Calculated properties

With DFT-PBEsol, we obtain for SbAlPAs in Pmm2 a computed band gap E_g of 0.0 eV. Calculations on cubic CsCdCl3 in Pm-3m with DFT (LDA) yield a min. optical phonon freq. at Γ (imag. as negative) of 40.60 1/cm. With AK13, we obtain for MgAgCl3 in P21/m (remark: doubtful) a hole effective mass (harmonic mean over directions) of 3.601 m0. Calculations on S₂Se₄TiW₂ in P3m1, no. 156 (uniaxial ε_[112̄0] = -3.6%, ε_⊥ = 0) with mTASK yield a computed band gap E_g of 0.0 eV. With MACE-MPA-0+D3(BJ) (machine-learned potential), we obtain for Cd₃MnS₃Se in Amm2, no. 38 an atomic volume of 25 Å³ per atom. With DFT-PBEsol, we obtain for PbYZn in P6₃/mmc, no. 194 a bulk modulus of 66 GPa. Calculations on NiNb2O6 in Cmmm with DFT-PBEsol (remark: not the ground state) yield a net spin moment of 0.2 Bohr magnetons per atom. With DFT-r2SCAN, we obtain for ZnP2 in R3m (+1% biaxial strain in the (11-20) plane) a density of states within about 0.2 eV of the Fermi energy of 0.309 states/eV per atom, a Fermi velocity averaged over the Fermi surface of 9.663 10⁵ m/s, a total energy per atom referenced to zero strain of 1.467 meV atom⁻¹ and a mean biaxial stress (tension positive) of 1.548 GPa. With DFT (LDA), we obtain for B₂Pt₂Sr in Fddd, no. 70 (remark: doubtful: it includes the strain energy of another functional's geometry) an enthalpy of formation of -0.6 eV/atom. Calculations on BiSbSc₂Ti₂ in Cmcm, no. 63 with SG4 yield a density of states within about 0.4 eV of the Fermi energy of 1.102 states/eV per atom and a total-energy difference E − E(ordered I4mm) of 3.123 meV atom⁻¹. With DFT-PBE, we obtain for Bi₅Sm₃V in P6₃/mcm, no. 193 an enthalpy of formation of -0.5 eV/atom. With DFT-PBEsol, we obtain for Ru4Cu3Al3 in Cm (+0.8% biaxial strain in the (001) plane) a density of states within about 0.2 eV of the Fermi energy of 0.868 states/eV per atom, a total energy per atom referenced to zero strain of 1.042 meV atom⁻¹ and a mean biaxial stress (tension positive) of 1.724 GPa. Calculations on ordered CaAl₁.₅Ga₂.₅ in Amm2, no. 38 ((010) in-plane biaxial strain of +2%) with DFT (LDA) yield a density of states within about 0.2 eV of the Fermi energy of 0.234 states/eV per atom. Calculations on CrN₂Ti in Pm, no. 6 (in the CrWN₂ lattice) with DFT-r2SCAN yield a net spin moment of 0.2 Bohr magnetons per atom. With PET-OMat-S (machine-learned potential), we obtain for AlFe₄GaN₂ in P6̄m2, no. 187 an atomic volume of 11 Å³ per atom. With DFT-PBEsol, we obtain for Mn₂Ni₃ in R3̄m, no. 166 ((101̄0) in-plane biaxial strain of -3.6%) (remark: doubtful) a net spin moment of 0.2 Bohr magnetons per atom. With DFT-r2SCAN, we obtain for CuInS₃Sr in Cmcm, no. 63 (-1% strain applied along the [001] axis) a total energy per atom referenced to zero strain of 0.524 meV atom⁻¹ and a uniaxial stress (+ tensile, − compressive) of -0.739 GPa. Calculations on V2Ni3Pd3 in Fmmm (on the lattice of V2Pd3Au3) with DFT-r2SCAN (remark: doubtful) yield a longitudinal wave velocity of the polycrystalline aggregate of 3.562 km s⁻¹, a shear sound speed (polycrystalline) of 2.247 km s⁻¹ and a Debye temperature from elastic wave velocities of 292.9 K. Calculations on GaIn₃N₂Sb₂ in Pm, no. 6 (+2.4% strain applied along the [001] axis) with DFT-r2SCAN yield a uniaxial stress (+ tensile, − compressive) of 0.801 GPa. Calculations on La2PdCuO6 in R-3 with WC yield a density of states within about 0.2 eV of the Fermi energy of 0.479 states/eV per atom. With DFT-PBEsol, we obtain for CsKPdSe₂ in Imm2, no. 44 (remark: without LO-TO splitting) a highest Γ-point phonon frequency of 235 1/cm. With HSE06+D3, we obtain for C10H7N3 in P-1 a computed band gap E_g of 3.2 eV. Calculations on Ge₆SSe₃Te₂ in P3m1, no. 156 with Hartree-Fock yield a computed band gap E_g of 4.3 eV. With DFT-HSE06, we obtain for ordered In₀.₂Ga₀.₈P in Cm, no. 8 a computed band gap E_g of 2.3 eV.